First-principles data

Th3O4Te2 (space group #139) by r2SCAN+rVV10 -> bulk modulus B_0 58 GPa
NaSr2Y(CN2)4 (space group #2) by DFT-r2SCAN -> mean atomic volume 15 A^3/atom
8H-zinc sulfide (space group #186) by DFT-r2SCAN (remark: no self-trapped carrier was found) -> self-trapping energy of the hole polaron 0.00 eV
ZnSO4 (space group P212121) by HSE06 with spin-orbit coupling where it matters, at 300 K -> electron density-of-states effective mass (HSE06) 0.48 m₀